DFT results

Q: What does GGA-PBE give for Pa2UMo (Fm-3m)?
A: The ΔE_f is 0.24 eV per atom.

Task: estimate the r²SCAN result for KLi2AuO2 (Pnnm, no. 58).
Answer: ΔE_f -1.41 eV per atom

Task: estimate the r²SCAN result for MgMo6S8 (R-3, no. 148).
Answer: ΔE_f -0.89 eV per atom

Task: estimate the GGA-PBE result for NaLaGe2 (Cmcm, no. 63).
Answer: ΔE_f -0.42 eV per atom

Task: estimate the r²SCAN result for double perovskite Ca3ReO6.
Answer: ΔE_f -2.75 eV per atom

Q: What does r²SCAN give for MgTiRh2 (Fm-3m)?
A: The ΔE_f is -0.83 eV per atom.

Task: estimate the r2SCAN+rVV10 result for zincblende HgSe (F-43m, no. 216).
Answer: ΔE_f -0.23 eV per atom
When HgSe (F-43m) is measured, the formation enthalpy is -43.3 kJ/mol, or -0.224 eV/atom.

Task: estimate the r2SCAN+D4 result for HgTe (P63/mmc).
Answer: ΔE_f 0.00 eV per atom
Measurements on HgTe (F-43m) find a formation enthalpy of -7.6 kcal/mol (298 K).